First-principles data

NiF2(110), reaction Ni* + 2 F* + HBr(g) → Ni vacancy + NiFBr(g) + HF(g) at a top Ni atom (originally bonded to 5 F), 1.20 nm² cell
functional: ωB97M-V//r2SCAN+rVV10
remark: r2SCAN+rVV10 missed its lab check on which materials etch
ΔE_rxn per atom removed (overall reaction): 4.95 eV

(111)-oriented Cu₂O with a clean surface, reaction Cu* + HCl(g) + TMEDA(g) → Cu vacancy holding 1 H + CuCl(TMEDA)(g) (TMEDA = tetramethylethylenediamine) at a top Cu atom (originally bonded to 1 O), 1.24 nm² cell
functional: r2SCAN+rVV10
remark: not checked against measurements; its electronic state is in doubt
ΔE_rxn per atom removed (overall reaction): -0.71 eV

bulk crystalline HfF₄ in C2/c, etch reaction HfF4(s) + 3 Hdmae(g) → HfF(dmae)3(g) + 3 HF(g) (dmae = 2-dimethylaminoethoxide)
functional: rev-vdW-DF2//r2SCAN+rVV10
remark: only r2SCAN+rVV10 has a lab check's verdict
ΔE_rxn per atom removed (overall reaction): 2.05 eV

bulk crystalline TiO₂ in I41/amd, etch reaction TiO2(s) + 4 CF3COOH(g) → Ti(CF3COO)4(g) + 2 H2O(g)
functional: r2SCAN+rVV10
remark: the last uptake includes an O atom's return to its site
ΔE_rxn per atom removed (overall reaction): 0.76 eV

fluorinated rutile SnO2(110), with 9.3 F per nm², reaction Sn* + 4 F* + 3 H(Me2amd)(g) → Sn vacancy + SnF(Me2amd)3(g) + 3 HF(g) (Me2amd = N,N'-dimethylacetamidinate) at a top Sn atom (originally bonded to 5 O and 1 F), 1.29 nm² cell
functional: r2SCAN+rVV10
remark: this method missed its lab check on which materials etch; sensitive to the slab's thickness
ΔE_rxn per atom removed (overall reaction): 5.91 eV

amorphous-phase HfOF₂, reaction Hf* + 4 F* + C2H6(g) → Hf vacancy + HfF3(C2H5)(g) + HF(g) at a top Hf atom (originally bonded to 6 F), 1.39 nm² cell
functional: rev-vdW-DF2//r2SCAN+rVV10
remark: r2SCAN+rVV10 missed its lab check on which materials etch; one site of one small amorphous model
ΔE_rxn per atom removed (overall reaction): 4.52 eV

InF₃ (011̄2), reaction In* + 3 F* + CF3COOH(g) → In vacancy + InF2(CF3COO)(g) + HF(g) at a top In atom (originally bonded to 6 F), 1.17 nm² cell
functional: rev-vdW-DF2//r2SCAN+rVV10
remark: r2SCAN+rVV10 missed its lab check on which materials etch
ΔE_rxn per atom removed (overall reaction): 3.83 eV

m-HfO₂(1̄11) fluorinated to 18.3 F per nm², reaction Hf* + 4 F* + CH3OH(g) → Hf vacancy + HfF3(OCH3)(g) + HF(g) at a top Hf atom (originally bonded to 6 F; already out on the surface, 6.3 Å from its lattice site), in a rebuilt form of the surface, 1.31 nm² cell
functional: RPBE//r2SCAN+rVV10
remark: r2SCAN+rVV10 missed its lab check on which materials etch; the surface has many rebuilt forms, and lower ones may exist; the surface is metastable, as it has a lower form
ΔE_rxn per atom removed (overall reaction): 1.32 eV